1. monoclinic ScBiO₃(001) [No. 14], 3.8 Å thick layer: r²SCAN+rVV10 surface energy γ 0.66 J/m^2
2. tetragonal YScGa [No. 129], neutral gallium antisite on the scandium site, 24-atom supercell: hybrid DFT (HSE06) mean density of states in a window of roughly ±0.4 eV centred on EF 0.776 states/eV per atom